compound	space group	system	functional	remark	result
rhombohedral SrPbSn<sub>2</sub>O<sub>6</sub>	R3	uniaxial strain ε = +1.6% along [0001]	r2SCAN meta-GGA	-	E(ε) − E(0) 0.765 meV atom⁻¹; uniaxial normal stress (compression negative) 1.003 GPa
orthorhombic sodium metaborate	Cmc2<sub>1</sub>	uniaxial strain ε = -1.5% along [010]	vdW-DF3-opt2	-	E(ε) − E(0) 0.435 meV atom⁻¹; uniaxial normal stress (compression negative) -0.807 GPa
monoclinic Tl<sub>3</sub>In<sub>2</sub>Cl<sub>2</sub>Br<sub>3</sub>	Cm	under biaxial strain of +2.4% in the (001) plane	r2SCAN meta-GGA	-	E(ε) − E(0) 2.329 meV atom⁻¹; direction-averaged in-plane stress σ<sub>ip</sub> (positive for tension) 0.449 GPa
trigonal MgCd<sub>2</sub>S<sub>2</sub>Te	P3m1	ε<sub>biax</sub> = +4.5% in the (0001) plane, all other strains zero	r2SCAN meta-GGA	-	E(ε) − E(0) 36.85 meV atom⁻¹; direction-averaged in-plane stress σ<sub>ip</sub> (positive for tension) 4.311 GPa
monoclinic Rb<sub>2</sub>AuCuSe<sub>2</sub>	C2/m	uniaxial strain ε = -2% along [001]	r2SCAN+D3(BJ)-ATM+SOC	-	E(ε) − E(0) 2.004 meV atom⁻¹; uniaxial normal stress (compression negative) -0.998 GPa
tetragonal niobium arsenide	I4<sub>1</sub>md	under biaxial strain of -1% in the (110) plane	HISS	-	E(ε) − E(0) 4.891 meV atom⁻¹; direction-averaged in-plane stress σ<sub>ip</sub> (positive for tension) -4.679 GPa
h-BN	P63/mmc	+1.5% shear strain between [0001] and [1-100]	r2SCAN+rVV10	-	E(ε) − E(0) 0.036 meV atom⁻¹; tangential stress 0.091 GPa
C40 CrSi2	P6222	+3% uniaxial strain along [11-20]	r2SCAN meta-GGA	-	E(ε) − E(0) 12.59 meV atom⁻¹; uniaxial normal stress (compression negative) 11.24 GPa
rhombohedral Ag<sub>3</sub>AuTeSe	R3	under biaxial strain of +0.8% in the (0001) plane	r2SCAN meta-GGA	-	E(ε) − E(0) 0.713 meV atom⁻¹; direction-averaged in-plane stress σ<sub>ip</sub> (positive for tension) 0.619 GPa
tetragonal Ti<sub>2</sub>CuGe	P4/mmm	under biaxial strain of +1% in the (001) plane	PET-OMat-S (machine-learned potential)	-	E(ε) − E(0) 0.913 meV atom⁻¹; direction-averaged in-plane stress σ<sub>ip</sub> (positive for tension) 0.886 GPa
monoclinic Rb<sub>3</sub>BAs<sub>2</sub>	C2/c	[001]–[010] shear strain: +3.6%	DFT (PBEsol)	-	E(ε) − E(0) 0.981 meV atom⁻¹; tangential stress 0.260 GPa
rhombohedral Pd<sub>3</sub>Si<sub>2</sub>	R-3m	under biaxial strain of -2.4% in the (0001) plane	MACE-MPA-0 (machine-learned potential)	-	E(ε) − E(0) 7.068 meV atom⁻¹; direction-averaged in-plane stress σ<sub>ip</sub> (positive for tension) -3.303 GPa
tetragonal SnSi<sub>5</sub>	I-4m2	uniaxial strain ε = +3% along [001]	GFN1-xTB (tight binding)	-	E(ε) − E(0) 5.173 meV atom⁻¹; uniaxial normal stress (compression negative) 2.417 GPa
hexagonal close-packed aluminum	-	uniaxial strain ε = -1.6% along [0001]	HISS	doubtful	E(ε) − E(0) 1.868 meV atom⁻¹
orthorhombic germanium monoselenide	-	uniaxial strain ε = +1% along [010]	DFT-LDA	-	E(ε) − E(0) 0.419 meV atom⁻¹; uniaxial normal stress (compression negative) 0.619 GPa
ScGaN2	Cm	+2% uniaxial strain along [010], other dimensions held	r2SCAN meta-GGA	-	E(ε) − E(0) 4.227 meV atom⁻¹; uniaxial normal stress (compression negative) 5.311 GPa
rhombohedral AlRhF<sub>6</sub>	R-3	uniaxial strain ε = +3% along [1-100]	r2SCAN meta-GGA	-	E(ε) − E(0) 2.132 meV atom⁻¹; uniaxial normal stress (compression negative) 2.021 GPa
Sn2Pb3Si3	Cmm2	+0.5% biaxial strain in the (001) plane	PET-MAD-S 1.6 (machine-learned potential)	-	E(ε) − E(0) 0.289 meV atom⁻¹; direction-averaged in-plane stress σ<sub>ip</sub> (positive for tension) 0.299 GPa
orthorhombic InGa<sub>2</sub>N<sub>2</sub>As	Imm2	ε<sub>biax</sub> = +1.5% in the (001) plane, all other strains zero	MACE-MPA-0 (machine-learned potential)	doubtful: it relaxed to a cell whose proportions differ from the given one's by over 8%	E(ε) − E(0) 3.826 meV atom⁻¹; direction-averaged in-plane stress σ<sub>ip</sub> (positive for tension) 2.443 GPa
tetragonal Zn<sub>2</sub>GeTe<sub>4</sub>	I-42m	uniaxial strain ε = -1.5% along [100]	r2SCAN meta-GGA	-	E(ε) − E(0) 0.736 meV atom⁻¹; uniaxial normal stress (compression negative) -0.503 GPa
Hf3ZrO8	P-4m2	-2.25% biaxial strain in the (100) plane	r2SCAN meta-GGA	-	E(ε) − E(0) 11.43 meV atom⁻¹; direction-averaged in-plane stress σ<sub>ip</sub> (positive for tension) -7.644 GPa
MgNbVO2F8	Cm	+1.2% uniaxial strain along [100]	r2SCAN+rVV10	-	E(ε) − E(0) 0.305 meV atom⁻¹; uniaxial normal stress (compression negative) 0.556 GPa
orthorhombic Rb<sub>2</sub>TeS<sub>2</sub>	Cmc2<sub>1</sub>	under biaxial strain of +3% in the (001) plane	DFT-LDA	-	E(ε) − E(0) 8.228 meV atom⁻¹; direction-averaged in-plane stress σ<sub>ip</sub> (positive for tension) 1.420 GPa
ZnS	R3m	+4.5% biaxial strain in the (0001) plane	DFT (PBEsol)	-	E(ε) − E(0) 35.55 meV atom⁻¹; direction-averaged in-plane stress σ<sub>ip</sub> (positive for tension) 6.182 GPa